| Compound | Space group | Case | Functional | Remark | Result | lab value |
|---|---|---|---|---|---|---|
| Pd3SnO8 | Pm | - | r2SCAN meta-GGA | - | calculated density 6.43 g/cm³; ΔE vs. competing phases 34 meV per atom; crystal binding energy relative to isolated atoms 3.96 eV per atom | - |
| BiBaO2Br | Pnma | - | r2SCAN+rVV10 | - | net magnetic moment μ 0.0 Bohr magnetons per atom | - |
| orthorhombic palladium diselenide | - | gap: HSE06, wavelength: 273, period: 110, width: 33, height: 165 | r2SCAN with the gap of HSE06, with independent particles | - | film refractive index at 273 nm 1.98; film k at 273 nm 1.78 | - |
| PdLi3 | Fm-3m | (100)-oriented surface | r2SCAN meta-GGA | - | surface energy γ 0.7 J/m^2 | - |
| CaCo2Si2 | I4/mmm | - | GGA-PBEsol | - | volume 15 Å³/atom | - |
| Hf2GeN4 | Fd-3m | - | Meep, on r2SCAN | - | polarization extinction ratio (PER) of the wire grid at 193 nm 33.2 dB; wire-grid transmittance T at λ = 193 nm 30 % | - |
| LuRe3B2 | P6/mmm | - | r2SCAN meta-GGA | - | net magnetic moment μ 0.0 Bohr magnetons per atom | - |
| CoZnSe2 | P-4m2 | temperature: 300 | HSE06 hybrid DFT | without scattering by spins | HSE06 BTE lattice thermal conductivity κL in the best-conducting direction at room temperature 20.93 W m-1 K-1; average isotopically pure lattice thermal conductivity at room temperature (BTE, HSE06) 21.80 W m-1 K-1; κL along a at room temperature (HSE06, BTE) 20.93 W m-1 K-1; lattice thermal conductivity along the b axis at room temperature from the Boltzmann transport equation with HSE06 20.93 W m-1 K-1; HSE06 κph(300 K) along the crystallographic c axis from the Peierls–Boltzmann equation 20.18 W m-1 K-1 | - |
| ZrTlCsTe3 | P2_1/c | - | r2SCAN meta-GGA | - | computed Eg 0.3 eV | - |
| Y6IrO12 | R-3 | - | r2SCAN with the gap of HSE06, with independent particles | - | film k at 193 nm 0.26; film refractive index at 193 nm 2.45 | - |
| Mo3MgSrO8 | P6_3mc | (11-20)-oriented surface | r2SCAN+U | - | ionisation energy 5.2 eV | - |
| LaNi2P2 | I4/mmm | - | r2SCAN meta-GGA | - | calculated density 6.57 g/cm³; crystal binding energy relative to isolated atoms 5.06 eV per atom; N(EF) 0.673 per eV per atom | - |
| GaRbP2 | P2_1 | temperature: 900, bands: hse06, carriers: holes, doping: 19 | AMSET without the carriers' screening of phonons (r2SCAN's bands fitted to HSE06's, with spin-orbit coupling) | - | Seebeck coefficient calculated with AMSET at 900 K and a hole concentration of 10¹⁹ cm⁻³ 588 μV/K; p-type PF_max (AMSET, 900 K) 9.4 μW/(cm K²); maximum p-type power factor along the best axis at 900 K from AMSET 14.1 μW/(cm K²); AMSET p-type PF_best/PF_worst at 900 K and the optimal doping for the best axis 10.9; maximum p-type thermoelectric figure of merit at 900 K (assumed κL) 0.63 | - |
| Ge2TeO6 | P-31m | gap: G0W0 | G0W0 from r2SCAN | - | computed smallest direct gap from G₀W₀, neglecting the electron–hole interaction 3.52 eV | - |
| BaIn4Se7 | Pc | - | r2SCAN meta-GGA | - | B0 23 GPa | - |
| rhombohedral BFO | R3c | - | r2SCAN+U | - | calculated density 8.29 g/cm³; ΔE vs. competing phases 4 meV per atom | density = 8.31 g/cm³ (polycrystal, pycnometer) |
| Re2Zr13 | I4/m | - | r2SCAN meta-GGA | - | average interband ε2 from 800 to 2500 nm 51.3; volume-normalized absorption cross-section of a small spherical particle in water, averaged over λ = 700–1350 nm 4.9 μm² per μm³; volume-normalized absorption cross-section of a small spherical particle in water, averaged over λ = 400–700 nm 12.9 μm² per μm³ | - |
| SnAg3 | Fm-3m | - | r2SCAN, from the Fermi surface | - | ⟨ωp⟩ 6.71 eV | - |
| B1 lead(II) sulfide | - | - | HSE06 hybrid DFT | - | computed Eg (direct) 0.81 eV | smallest direct gap = 0.41 eV (rocksalt, 300 K, direct) |
| Sc5B4N3 | P-3m1 | - | r2SCAN meta-GGA | - | modulus of elasticity in shear 181 GPa; Young's modulus (Y) 418 GPa | - |
| BiMg3CaSb2Te | R-3m | - | optB86b-vdW | - | net magnetic moment μ 0.0 Bohr magnetons per atom | - |
| InAlO2 | Fd-3m | - | TASK | - | computed direct–fundamental bandgap difference (TASK) 0.27 eV | - |
| AlCo2B2 | I4/mmm | - | r2SCAN meta-GGA | - | net magnetic moment μ 0.0 Bohr magnetons per atom | - |
| MgTiSb2O8 | Cmmm | temperature: 300, grain: 20, mass of: Ti, mass: 121.8 | Boltzmann equation in PET-MAD, on a structure that the potential relaxed and DFT didn't, with Ti's mass set to 121.8 | - | average lattice thermal conductivity at room temperature from the Boltzmann transport equation (machine-learned potential, mass of one element changed) 18.90 W m-1 K-1; maximum directional κ_lat at room temperature from the phonon BTE with an ML potential and an artificial mass for one element 22.68 W m-1 K-1; lowest directional κL at room temperature from the phonon Boltzmann transport equation using a machine-learning interatomic potential, with one element's mass modified 12.70 W m-1 K-1; κL,max/κL,min at room temperature with the mass of one element altered (MLIP, BTE) 1.79; average κL at room temperature without isotope scattering (MLIP, BTE, one element's mass altered) 19.29 W m-1 K-1; phonon ⟨Γ/ω⟩ at room temperature (MLIP, BTE, modified mass for one element) 1.06 % | - |